Simulation summary

## FeNi₄ (space group Immm), (001) slab, 6.1 Å film
LDA results
mean NN distance: 2.350 Å
film thickness (nucleus to nucleus): 4.677 Å
shortest nearest-neighbor distance: 2.339 Å